Simulation summary

formula & symmetry & case & theory & result \\
\hline
rhombohedral Hf$_2$Mn$_3$Ni & R$\bar{3}$m & - & DFT-r2SCAN & G-modulus 92 GPa; elastic modulus 216 GPa \\
orthorhombic PrNiHg & Cmcm & compare: mixture & BEEF-vdW against the same mixture relaxed again & BEEF-vdW energy relative to the mixture of competing phases -27 meV atom⁻¹ \\